Calculated properties

r²SCAN gives AuZn<sub>12</sub>Ga<sub>6</sub> (R-3) a Ga 4p electron count per atom (filled states) of 3.0 and an occupied Ga 4p band center relative to the Fermi level of -3.63 eV.